First-principles data

PBEsol predicts that Ta2W2Co [I4/mmm] (remark: not the ground state; without LO-TO splitting) has a highest Γ-point phonon frequency of 207 1/cm.